Simulation summary

Compound  Space group  Theory  Result
MnAlGe  I4mm  rSCAN  theoretical smallest direct gap 0.881 eV
orthorhombic NbMoWReSe8  Pmm2, No. 25  LDA  volume 19 Å³/atom
tetragonal scandium disilicide  I4_1/amd, No. 141  r2SCAN+D3(BJ)  formation energy -0.4 eV/atom
tetragonal Fe5SnAl4  P4/mmm, No. 123  PBEsol  formation energy -0.2 eV/atom